Calculated properties

1. LuRe2C2 in Cmcm: DFT-r2SCAN mass density 14.85 g/cm^3, cohesion energy 6.98 eV per atom, Fermi-level density of states 0.402 per eV per atom